First-principles data

rev-vdW-DF2//r²SCAN+rVV10 run on Si(111) with a full top-site F termination (one F per top Si atom) after adsorbing 10.4 F per nm², reaction 1/2 F2(g) → F(surface), cell area 1.15 nm² (remark: r2SCAN+rVV10 missed its lab check on metals; a rebuilt layer, which a real surface needn't reach) finished: average reaction energy from zero to this coverage = -3.84 eV, average reaction energy from 6.9 per nm² to this coverage = -4.05 eV
RPBE//r²SCAN+rVV10 run on Ge(111) with a full top-site Cl termination (one Cl per top Ge atom) after adsorbing 4.8 Cl per nm², reaction 1/2 Cl2(g) → Cl(surface), cell area 1.25 nm² (remark: r2SCAN+rVV10 missed its lab check on metals; a rebuilt layer, which a real surface needn't reach) finished: average reaction energy from zero to this coverage = -0.85 eV, average reaction energy from 3.2 per nm² to this coverage = -1.40 eV